Calculated properties

crystal & space group & system & functional & remark & result \\
\hline
reaction Al(CH3)2Cl* → Al(CH3)Cl* + CH3* on Al-terminated RuAl(100) precovered with 3.1 (Cp) per nm² & - & 1.61 nm² surface supercell & RPBE//rev-vdW-DF2 & the saddle has no imaginary mode on a rigid slab & intrinsic activation energy of the surface step, from the adsorbed reactant 1.65 eV \\
antipolar orthorhombic Pbca HfO₂ with cation fractions of 9.38% aluminum and 9.38% vanadium & - & 0 GPa, Hf₂₆Al₃V₃O₆₄ quasirandom supercell, single configuration & r2SCAN+rVV10 & - & cell volume normalised by the number of cation sites 32.13 Å3 \\
reaction Ru(EtCp)(dmpd)* → Ru(CH3C(CH)CHC(CH2)CH3)(EtCp)* + H* on Ru(10-15) precovered with 5.9 CO per nm² & - & 1.69 nm² cell, dmpd: 2,4-dimethylpentadienyl & harmonic transition-state theory on r2SCAN+rVV10//rev-vdW-DF2 & the same calculation in rev-vdW-DF2 missed its lab check on clean surfaces' barriers; the barrier may be too high, as the path starts above the reactants' lowest state; any barrier to entering the layer is left out; may be too fast, as any rise to the separated fragments isn't counted & log₁₀ of the reaction probability per gas-surface collision at 300 °C, without blocking by the layer 0.0 \\
reaction Ir(EtCp)(chd)* → Ir(EtCp)* + chd* on Ir(111) precovered with 3.7 NH per nm² & - & 1.61 nm² cell, chd: 1,3-cyclohexadiene & rev-vdW-DF2 & the layer has a lower arrangement that the search missed; the search may have missed a lower arrangement of the layer; DFT didn't follow the whole path & Ir–C distance in the transition state, breaking bond 2.09 angstrom; ν‡ (magnitude of the imaginary frequency, fixed slab) 125 cm-1; net Bader charge on the adsorbate in the activated complex 0.03 e; zero-point energy contribution to the forward activation barrier -0.10 eV \\
ZrSSe (S-Zr-Se from the bottom) on SnS₂ bilayer sliding from AbC AbC to AbC BcA stacking & - & anion positions in capital letters, lowest plane first, strained to remove the lattice mismatch & HSE06-D3(BJ) on r2SCAN+rVV10 geometries & not checked against measurements & electrostatic potential step change (top − bottom, in vacuum) 5.6 mV; 2D ferroelectric polarization (half the magnitude of the out-of-plane dipole change per area on switching) 0.025 pC/m \\
GeSe₂ (amorphous) & - & one HCl molecule, at the bottleneck in one periodic cell, closest contact 2.02 Å between H of the gas and Se of the glass, opening centred 1.99 Å from the nearest atom of the undisturbed structure & rev-vdW-DF2 on r2SCAN+rVV10 geometries & not checked against measurements; a learned potential made the glass; a lower path may be missing & permeation energy barrier ΔE_perm (top of the easiest pathway through the glass, with the free gas as zero) 0.51 eV; E_TS − E_min for diffusion (TS: highest point of the easiest path through the glass, min: lowest-energy site) 0.92 eV \\
amorphous InGaZnO_x (In/Ga/Zn molar ratio 3/1/1) & - & O atom (bonded to 3 In and 1 Zn; 3.39 Å from the defect) at interstitial H (charge -1; as H on metal; nearest metals Zn at 1.6 Å, In at 2.0 Å, In at 2.7 Å, Ga at 3.1 Å and In at 3.4 Å) & HSE06 on r2SCAN geometries & such values missed their lab check; a learned potential made the glass; usually not the lowest form at this charge; the sign means little, as η is near 1 & nuclear quadrupole coupling constant C_Q of ¹⁷O 1.54 MHz \\
one Si atom on free-standing monolayer h-BN with a single B vacancy whose 3 rim atoms are replaced by O & - & where it lands & HSE06-D3(BJ) on r2SCAN+rVV10 geometries & bonds of the sheet break open & calculated zone-center energy gap in a periodic sheet of 71 atoms 3.01 eV \\
c-Si & - & complex of Au on a lattice site and Fe in an interstitial position, charge +1, spin 1, about Cs symmetry, nucleus: Au with 4 Si at 2.33 to 2.49 Å and 1 Fe at 2.59 Å, part of the defect, 2.59 Å from the atom with the most spin & DD-PBE0 on HSE06 geometries & may be spin-contaminated & ∫(ρ↑ − ρ↓) dV over the atom's Voronoi cell -0.125 electrons \\
α-cristobalite SiO₂(101) surface with a single-silanol density of 4.9 nm⁻² & - & reaction O-H* + VOCl3 → O-VCl3(OH)* (addition across a double bond), surface cell area 1.63 nm² & transition-state theory on HSE06-D3(BJ)//r2SCAN+rVV10 & not checked against measurements; a lower path may exist & log10 of the gas-surface reaction rate in s⁻¹ per free site at a reactant gas pressure of 1 Torr and 100 °C -7.3; log10 of the gas-surface reaction rate in s⁻¹ per free site at a reactant gas pressure of 1 Torr and 200 °C -5.8; log10 of the gas-surface reaction rate in s⁻¹ per free site at a reactant gas pressure of 1 Torr and 300 °C -4.8; log10 of the gas-surface reaction rate in s⁻¹ per free site at a reactant gas pressure of 1 Torr and 400 °C -4.1; lg(k/s⁻¹), adsorbed state → TS, at 100 °C -1.7; lg(k/s⁻¹), adsorbed state → TS, at 200 °C 1.2 \\
SiO₂ layer on Si₀.₅Ge₀.₅(001) strained to match silicon in-plane & - & Si dangling bond (backed by two Si and one Ge, a centre of the Pb family) near the interface, 0.9 Å into the Si0.5Ge0.5 from interface 1, total charge 0, reaction: Si• + HCl → Si-Cl + H & HISS & one path at one site in one model; a route with other bond changes is lower; the released atom ends up bonded, not free; the products have a lower arrangement; not checked against measurements & activation energy of the reverse reaction 1.06 eV \\
OH-terminated m-HfO₂(1̄11) (terminal OH: 2.3 nm⁻², bridging OH: 2.3 nm⁻²) & - & C atom (bonded to 3 H and C; one of 6 alike) of intact adsorbed Mo(NtBu)2(NMe2)2, adsorbate coverage of 0.57 per nm² & r2SCAN on r2SCAN+rVV10 geometries & - & ground-state partial charge on C from Bader analysis 0.06 e; atoms-in-molecules (AIM) charge on C with the core vacancy present and its charge counted -1.09 e; adsorbate's uptake of Bader electrons in response to core ionisation (overstates the charge transfer) 0.13; full span of initial-state C 1s XPS shifts within the set of like atoms (highest − lowest) 0.43 eV \\
one-layer CuYP₂Se₆ sheet adopting the CuInP₂S₆ structure & - & zero polar displacement, clamped to the polar-phase cell & r2SCAN & not checked against measurements & relative energy (polar phase taken as zero) 105.47 meV per 10-atom cell \\
Si₃₆O₇₅H₆ model of amorphous SiO₂ with a 1:6 OH-to-Si ratio & - & reaction Si-O + HBr → Si-Br + H-O of one molecule with one Si-O bond, lowest identified by screening such bonds & r2SCAN on r2SCAN+rVV10 geometries & barely checked against measurements; the glass is a bond-switching model; probably about 0.2 eV too low, to judge by coupled cluster on molecules; a higher saddle may lie on the way & TS energy (relative to the isolated molecule and bare glass) 0.94 eV \\
bare InP(110) & - & reaction AlMe3 → AlMe2* + Me* (dissociative adsorption), 1.47 nm² cell & transition-state theory on rev-vdW-DF2//r2SCAN+rVV10 & r2SCAN+rVV10 missed its lab check on barriers & log10 of the gas-surface reaction rate in s⁻¹ per free site at a reactant gas pressure of 1 Torr and 400 °C 4.7; lg(k/s⁻¹), adsorbed state → TS, at 100 °C 7.5; lg(k/s⁻¹), adsorbed state → TS, at 200 °C 8.7; lg(k/s⁻¹), adsorbed state → TS, at 300 °C 9.5; lg(k/s⁻¹), adsorbed state → TS, at 400 °C 10.1 \\
amorphous InGaZnO_x (In/Ga/Zn molar ratio 2/1/3) & - & Zn atom (bonded to 4 O; to 5 O without the defect; 3.41 Å from the defect) at an O vacancy (charge +2; the missing O was bonded to 2 Ga and 1 Zn; nearest metals Ga at 1.4 Å, Zn at 2.2 Å, Ga at 2.5 Å, Zn at 2.7 Å and Zn at 2.8 Å) & LAK on r2SCAN geometries & such values missed their lab check; a learned potential made the glass; includes a lasting rearrangement of the glass & zinc-67 quadrupolar coupling C_Q 28.9 MHz \\
wurtzite AlN & P63mc & Mg on Al's site next to Zr on Al's site, charge -1, spin 1/2, about Cs symmetry, nucleus: Zr with 5 N at 1.99 to 2.73 Å, part of the defect and with the most spin & HSE06 & not checked against measurements & quadrupolar coupling constant of ⁹¹Zr -25.9 MHz; electric field gradient asymmetry parameter 0.43 \\
bare (101̄0) facet of hexagonal wurtzite ZnO & - & F atom (bonded to Mo; F-Mo 1.85 Å) of intact adsorbed MoF6, adsorbate coverage of 0.75 per nm² & r2SCAN ΔSCF on r2SCAN+rVV10 geometries & its lab check passed, but had no case like this; at best metastable, as a reacted form is lower; a bond of the surface opens; less sure, as electrons probably drifted into a level that the hole pulls down & F 1s BE (vs. E_vac of the adsorbate-free surface, one-point calibration to experiment) 689.49 eV \\
H transfer from adsorbed Si₃H₈ to the surface, leaving adsorbed SiH₃SiHSiH₃, on Si-terminated C54-TiSi₂(111) already bearing 4.4 CH₃CH(CH₃)O per square nanometer & - & 1.36 nm² surface supercell & r2SCAN+rVV10//rev-vdW-DF2 & the same calculation in rev-vdW-DF2 missed its lab check on clean surfaces' barriers; the layer has a lower arrangement that the search missed; the surface itself rearranges; counts from the reactant's rearranged layer; the top may be too high, as its layer is in a higher form than the reactant's; the search may have missed a lower arrangement of the layer & apparent activation barrier, referenced to the gas-phase reactant 1.50 eV \\
amorphous In-Ga-Zn oxide (In:Ga:Zn = 10:1:1) & - & In atom (bonded to 6 O; 3.89 Å from the defect) at interstitial H (charge -1; as a hydroxyl; nearest metals Ga at 2.7 Å, Zn at 2.7 Å, In at 2.8 Å, In at 3.0 Å and In at 3.2 Å) & HSE06 on r2SCAN geometries & such values missed their lab check, which had only other elements; a learned potential made the glass; it may ionize in a larger cell; metals trap two of the electrons, and in HSE06 such forms are almost never as stable as charge +1; includes a lasting rearrangement of the glass & QCC C_Q for In-115 -258 MHz \\
Al₇ScN₈ & #8 & substitutional Gd impurity at the Sc site, ordered phase of the alloy & r2SCAN with HSE06 band edges & - & highest thermodynamically stable charge state 1 e; lowest stable net charge 0.00 e \\
hydroxylated monoclinic ZrO2(-111), with 4.5 bridging OH per nm² & - & surface Zr atom (bonded to 6 O, and to N of the adsorbate; 1.5 Å below the adsorbate-free surface's top heavy atom; one of 2 alike) beside the adsorbed product of the step O-H* + Ti(NMe2)4 → O-Ti(NMe2)3* + HNMe2, coverage 0.75 per nm² & r2SCAN on r2SCAN+rVV10 geometries & the product may have lower forms & ground-state partial charge on Zr from Bader analysis 2.65 e; atoms-in-molecules (AIM) charge on Zr with the core vacancy present and its charge counted 2.68 e; full span of initial-state Zr 3d5/2 XPS shifts within the set of like atoms (highest − lowest) 0.25 eV \\
adsorbate-free GaAs(110) & - & reaction Ga(CH3)3(g) → Ga(CH3)2* + CH3* (dissociative adsorption; Ga(CH3)2 goes to the As atom and CH3 to the Ga atom) at two bonded surface atoms (bare Ga and bare As), surface cell area 1.35 nm² & r2SCAN+rVV10 & - & zero-point correction to E_ads before reaction 0.04 eV \\
amorphous In-Ga-O with In:Ga = 2:1 & - & In atom (neighbours O at 2.07, 2.07, 2.07, 2.11 and 2.34 Å; nearest metal Ga at 3.09 Å), melt-quench model no. 6, without defects & HSE06 ΔSCF on r2SCAN geometries & not checked against measurements; a learned potential made the glass & In 3d core-level shift (CLS) from the mean In binding energy in the pristine film 0.00 eV \\
acid hydrolysis of the Si–H bond in SiF₃-H by aqueous H₃O⁺ & - & plus 3 explicit H2O, etchant conc. 1 M, proceeding associatively & ωB97M-V/C-PCM//B3LYP-D4 & this method missed its lab check; probably too high, as the hydronium must stay beside the bond & overall free-energy barrier ΔG‡ (25 °C, largest climb from the reactants or any earlier minimum) 117.1 kJ/mol; log10 of the per-bond transition state theory rate in s⁻¹ at 25 °C in 1 M etchant -7.7 \\
Al₃Ru₂ & #139 & Os₂Al₃-type crystal, [100] shear loading on (010), cell otherwise free to relax & r2SCAN & past the first instability in r2SCAN & separation of the ruthenium–aluminum neighbours most extended by the load when sheared to 35% strain 2.994 angstrom \\
La₂Si₂O₇ (amorphous) & - & reaction Si-O + HCl → Si-Cl + H-O of one molecule with one Si-O bond, a single typical 1.66 Å bond between the attacked Si (bound to 4 O) and the leaving O (bound to 2 Si, bond angle 118°) & r2SCAN on r2SCAN+rVV10 geometries & the same calculation in r2SCAN+rVV10 missed its lab check on reaction energies; a learned potential made the glass; other bonds change too; the search is unsure in glasses with a metal; the molecule splits at another bond first & reaction energy relative to the gas-phase molecule and the pristine glass (negative = exothermic) 1.63 eV \\
cubic ZnS & - & complex of a substitutional Ag impurity at the Zn site and a substitutional Cl impurity at the S site, ground-state structure at each charge state q & r2SCAN & not checked against measurements & lowest principal value of the force dipole tensor at defect charge q = 0 (positive when it dilates the crystal) 4.8 eV; middle principal value of the elastic dipole tensor P_ij at q = 0 (positive = expands the crystal) 6.6 eV; highest principal component of the elastic dipole tensor, P_max (charge state 0, positive for expansion of the host) 6.6 eV \\
Hf₀.₅Zr₀.₅O₂ (polar orthorhombic, No. 29) doped with La on 6.25% of cation sites and Cl on 3.12% of anion sites & - & 0 GPa, Hf₁₅Zr₁₅La₂O₆₂Cl₂ quasirandom supercell, single configuration & r2SCAN+rVV10 & - & Bader charge of La (average) 2.16 e; Bader charge of Hf (average) 2.72 e; Bader charge of Zr (average) 2.67 e; Bader charge of O (average) -1.35 e; Bader charge of Cl (average) -0.69 e \\
substitutional P on the Si site with added H near the SiO₂/4H-SiC{0001} interface & - & distance from interface 1 0.8 Å, within 4H-SiC, (0001) Si-face in contact with SiO₂ & r2SCAN & one site in one model; its depth differs with its charge; the same calculation in HSE06 missed its lab check & E_t − E_v (+1/0), 4H-SiC 2.30 eV \\
amorphous In-Zn-O with In:Zn = 5:1 & - & H on metal at an O vacancy holding two H (charge 0) & HSE06 on r2SCAN geometries & such values missed their lab check, which had only other elements; a learned potential made the glass; some sites aren't minima in HSE06; some sites include a lasting rearrangement of the glass & average absolute quadrupolar coupling constant C_Q of H-2, 5 sites bonded to 1 In and 1 Zn 0.048 MHz \\
rhombohedral TiBaO₃ & - & substitutional Sc impurity at the Ba site & DD-RSH-CAM & less sure for a partly filled d or f shell; this method missed its lab check & ε(0/+) − E_v 3.85 eV; E_c − ε(0/+) 1.34 eV \\